DFT results

Ru3Pd2Ge2Si3 [Cmmm]
functional: GGA-PBE
remark: doubtful
near-Fermi-level density of states (DOS, window half-width ≈ 0.2 eV): 0.313 states/eV per atom

W2Se3Te, sheet, +1.6% biaxial strain in its plane
functional: WC
harmonic mean of the directional hole effective masses: 0.434 m_e

hexagonal magnesium sulfide (MgS) [P6₃mc, hexagonal], -1% biaxial strain in the (0001) plane
functional: PBE+D3(BJ)
electron effective mass m*: 0.26 m_e

trigonal Zn₆S₅Se [P3m1, trigonal], +1.5% biaxial strain in the (0001) plane
functional: PET-OMat-S (machine-learned potential)
average volume per atom: 21.2 A^3/atom

tetragonal lithium copper chloride (LiCuCl₂) [P4/mmm, tetragonal]
functional: PET-MAD-S 1.6 (machine-learned potential)
G_Hill: 17.33 GPa
Young's modulus (Voigt–Reuss–Hill average): 46.70 GPa
second-order elastic constant C11: 75.95 GPa
second-order elastic constant C12: 41.65 GPa
second-order elastic constant C13: 39.22 GPa
second-order elastic constant C33: 68.72 GPa

TiSnS4 [P3m1]
functional: PET-OMAD-S+D3(BJ) (machine-learned potential)
remark: without LO-TO splitting
highest Γ-point phonon frequency: 375 cm^-1

cubic ordered Sn₀.₃₇₅Si₀.₆₂₅ [P4̄3m, cubic]
functional: r²SCAN
lowest zone-centre optic mode frequency (negative when imaginary): 74.50 cm^-1

K2CdHgI6 [P4/mmm], at 4.5 GPa
functional: PET-MAD-S 1.6 (machine-learned potential)
average volume per atom: 36.2 A^3/atom

orthorhombic MgNbSc₂ intermetallic [Pmm2, orthorhombic], at 8 GPa
functional: GGA-PBEsol
average volume per atom: 19.0 A^3/atom

hexagonal tin rhenium selenide (SnReSe₄) [P6̄m2, hexagonal]
functional: GGA-PBEsol
remark: doubtful: it includes the strain energy of another functional's geometry
ΔHf: 0.01 eV/atom

hcp Fe [P63/mmc], +2.25% biaxial strain in the (10-10) plane, other dimensions held
functional: GGA-PBE
remark: doubtful; without LO-TO splitting
highest Γ-point phonon frequency: 277 cm^-1

rhombohedral ordered AlP₀.₅As₀.₅ [R3m, rhombohedral], -1% biaxial strain in the (0001) plane
functional: GFN1-xTB (tight binding)
average volume per atom: 21.1 A^3/atom